With HSE06 ΔSCF on r2SCAN+rVV10 geometries, we obtain for a V atom (in C6H18N3V; bonded to 3 N, and to O of the surface) of the adsorbed product of the step O-H* + V(NMe2)4 → O-V(NMe2)3* + HNMe2 on hydroxylated α-cristobalite SiO2(101) (single silanols, 4.9 OH/nm²) (coverage 0.61 per nm²) (remark: not checked against measurements; the product may have lower forms; about the mean of a spin-split line; less sure for a transition metal in a compound) a V 2p3/2 binding energy shift vs. gaseous VOCl3 (reference V bonded to O and 3 Cl) of -4.65 eV.